First-principles data

Compound; Space group; Case; Functional; Remark; Result
orthorhombic GeTi; Cmcm, No. 63; -; DFT (PBEsol); -; electronic DOS in a window of about ±0.4 eV centered on the Fermi energy 0.527 states/eV per atom
orthorhombic O4PtSr2; Cmmm, No. 65; -; r2SCAN+D3(BJ); -; average volume per atom 16.6 A^3/atom
trigonal Al9MoRhW; P312, No. 149; -; DFT (r2SCAN); -; electron-phonon resistivity at 300 K 44.6 μΩ·cm
orthorhombic Be3CdS3Se; Pmm2, No. 25; -; TASK; -; computed smallest direct gap 3.999 eV
trigonal CaLi2Sn2Sr; P-3m1, No. 164; -; DFT (r2SCAN); without LO-TO splitting; top zone-centre optical mode 344 cm^-1
cubic MoO6Ra2Y; Fm-3m, No. 225; biaxial ε∥ = -1.5%, (001) plane; DFT (r2SCAN); without LO-TO splitting; top zone-centre optical mode 779 cm^-1
cubic Au3NaTe4Zr; P-43m, No. 215; -; r2SCAN0; -; computed band gap 2.11 eV
rhombohedral As6BaCa3Sr2; R32, No. 155; -; DFT (r2SCAN); -; formation enthalpy -1.29 eV atom⁻¹
CsScC2S6; R-3; on the lattice of CsAlC2S6; hybrid DFT (HSE06); -; computed smallest direct gap 2.165 eV
orthorhombic indium(I) sulfide; Cmcm, No. 63; -4.5% biaxial strain in (001), no Poisson relaxation; hybrid DFT (HSE06); -; computed band gap 0.00 eV
MoBr6; R-3; at 4 GPa; DFT (r2SCAN); doubtful: the gap is so narrow that the bands may be crossed or inverted; computed band gap 0.13 eV
BaAu2SiTe3Se; P1; -; DFT (r2SCAN); -; average volume per atom 32.3 A^3/atom
LaAg2Au2In; Imm2; -; DFT (r2SCAN); doubtful: the cell and its end members may not have kept one structure; E_mix (ref. LaAg4In and LaAu4In, both F-43m) -32.91 meV/atom
PdAu3; Imm2; -; DFT (r2SCAN); -; computed band gap 0.00 eV
rhombohedral Ga3InS6; R3, No. 146; -; r2SCAN+D3(BJ); -; mh* (harmonic average over directions) 0.619 m₀
tetragonal F6InNaRb2; I4/m, No. 87; biaxial ε∥ = +2.4%, (110) plane; TASK; -; computed band gap 8.29 eV